{"compound": "kyanite (Al2SiO5)", "system": "substitutional Pt on the Al site (site 4 of 4), 1 in 8", "method": "r²SCAN+rVV10", "substitution energy [eV]": 9.0}
{"compound": "L12 Ir3Nb", "system": "(311) face, 4.7 Å film", "method": "BLYP", "work function [eV]": 4.2}
{"compound": "L21 Ru2TiSi", "method": "vdW-DF2", "longitudinal wave velocity of the polycrystalline aggregate [km s⁻¹]": 6.549, "isotropic aggregate V_S [km s⁻¹]": 3.632, "θ_D from the mean sound velocity [K]": 496.1}
{"compound": "GaCrMg14", "space_group": "P-6m2", "system": "neutral Cr-on-Mg antisite defect (next to 1 Cr, 1 Ga and 10 Mg), 32-atom cell", "method": "PBEsol+DMFT", "long-time d-shell moment in the paramagnet (maximum over sites) [Bohr magnetons]": 4.276, "largest equal-time local magnetic moment of any d shell [Bohr magnetons]": 4.355}